Computed values

| Compound | Space group | Case | Theory | Result |
|---|---|---|---|---|
| Sc4Ru2PdGa | R-3m | - | GGA-PBEsol | elastic stiffness constant C33 212.5 GPa; elastic stiffness constant C44 45.74 GPa; ν_H 0.340; v_L (polycrystal) 5.336 km s⁻¹; S-wave velocity of the polycrystalline material 2.627 km s⁻¹; Debye temperature Θ_D from the average sound velocity 343.4 K |
| ordered In0.5Al0.5P0.625Sb0.375 | Pm | - | AM05 | calculated maximum gap around the Fermi energy 0.289 eV; calculated energy gap between occupied and unoccupied states 0.289 eV |
| LuAlNb2O8 | P1 | neutral interstitial oxygen (O_i), 36-atom cell | DD-PBE0 | calculated maximum gap around the Fermi energy 5.376 eV; calculated energy gap between occupied and unoccupied states 5.376 eV |
| TaIr2RuSi2 | I4mm | - | r²SCAN | incompressibility 289 GPa |
| ordered Si0.75Ge0.25S | Cm | - | HSE06+D3(BJ) | conduction-band effective mass 0.28 m_e |
| Nb2Pd9Bi | P4/mmm | neutral Pd-on-Nb antisite, 24-atom cell | HSE | density of states N(E) averaged over approximately E_F ± 0.4 eV 0.351 states/eV per atom |
| NiAg7 | Fm-3m | Cd substituting for Ag (next to 12 Ag), 1 in 28 | PET-OMAD-S (machine-learned potential) | energy of substitution -0.20 eV |
| Na5HCl4 | I4/mmm | - | WC | volume per atom 21.3 Å³ per atom |
| RhCo8(100) surface | I4/mmm | 11.2 Å film | HSE | total magnetic moment per atom 1.81 μB/atom |
| B4P2AsSb(010) surface | Cm | 6.7 Å film | HSE | surface energy γ 1.57 J/m^2 |
| FrCs3H4O4 | P1 | - | HSE | crystal density 4.827 g cm⁻³; avg. NN distance r_NN 1.657 Å; a-axis lattice constant 6.302 Å; b-axis lattice constant 6.343 Å; unit-cell parameter c 6.345 Å; average distance from Fr to its 11 nearest neighbors 3.242 Å |
| Ag2InNiF8 | P2/m | neutral silver-site vacancy (V_Ag), 24-atom cell | PBEsol+DMFT | largest screened d-shell local moment in the paramagnetic phase 1.872 μ_B; max. d-shell μ_inst 1.907 μ_B |